cubic scandium dodecaboride by r2SCAN+rVV10//rev-vdW-DF2 (remark: not checked against measurements; counts from a magnetic state of an element, which rev-vdW-DF2 finds nonmagnetic) => harmonic-level free energy change on formation from the elements at 200 °C -0.245 eV/atom, harmonic-level free energy change on formation from the elements at 300 °C -0.247 eV/atom, harmonic-level free energy change on formation from the elements at 400 °C -0.249 eV/atom
niobium(II) oxide (space group Pm-3m, cubic) by optB88-vdW//rev-vdW-DF2 (remark: not checked against measurements; has imaginary modes) => harmonic-phonon reaction free energy for formation from solid Nb and O2 gas (200 °C, 1 bar) -1.999 eV/atom, harmonic-phonon reaction free energy for formation from solid Nb and O2 gas (300 °C, 1 bar) -1.952 eV/atom, harmonic-phonon reaction free energy for formation from solid Nb and O2 gas (400 °C, 1 bar) -1.905 eV/atom
PdAl (space group P213) by optB88-vdW//rev-vdW-DF2 (remark: not checked against measurements; counts from a falsely ferromagnetic state of an element) => harmonic-level free energy change on formation from the elements at 200 °C -0.886 eV/atom, harmonic-level free energy change on formation from the elements at 300 °C -0.883 eV/atom, harmonic-level free energy change on formation from the elements at 400 °C -0.880 eV/atom
rutile-type nickelous fluoride by rev-vdW-DF2 (remark: not checked against measurements; open d shells are described poorly without a U) => harmonic-phonon reaction free energy for formation from solid Ni and F2 gas (200 °C, 1 bar) -1.500 eV/atom, harmonic-phonon reaction free energy for formation from solid Ni and F2 gas (300 °C, 1 bar) -1.446 eV/atom, harmonic-phonon reaction free energy for formation from solid Ni and F2 gas (400 °C, 1 bar) -1.393 eV/atom
RuB (space group P-6m2) by r2SCAN+rVV10//rev-vdW-DF2 (remark: not checked against measurements) => harmonic-level free energy change on formation from the elements at 200 °C -0.365 eV/atom, harmonic-level free energy change on formation from the elements at 300 °C -0.365 eV/atom, harmonic-level free energy change on formation from the elements at 400 °C -0.365 eV/atom
trinickel silicide (space group Pm-3m, cubic) by rev-vdW-DF2 (remark: not checked against measurements) => harmonic-level free energy change on formation from the elements at 200 °C -0.452 eV/atom, harmonic-level free energy change on formation from the elements at 300 °C -0.453 eV/atom, harmonic-level free energy change on formation from the elements at 400 °C -0.454 eV/atom
molybdenum(V) fluoride (space group C2/m, monoclinic) by rev-vdW-DF2 (remark: not checked against measurements; has imaginary modes; open d shells are described poorly without a U) => harmonic-phonon reaction free energy for formation from solid Mo and F2 gas (200 °C, 1 bar) -2.215 eV/atom, harmonic-phonon reaction free energy for formation from solid Mo and F2 gas (300 °C, 1 bar) -2.153 eV/atom, harmonic-phonon reaction free energy for formation from solid Mo and F2 gas (400 °C, 1 bar) -2.093 eV/atom
Ta2P (space group Pnnm, orthorhombic) by rev-vdW-DF2 (remark: not checked against measurements) => free energy of formation from the elements (solid Ta + black phosphorus) at 200 °C, harmonic approximation -0.717 eV/atom, free energy of formation from the elements (solid Ta + black phosphorus) at 300 °C, harmonic approximation -0.711 eV/atom, free energy of formation from the elements (solid Ta + black phosphorus) at 400 °C, harmonic approximation -0.704 eV/atom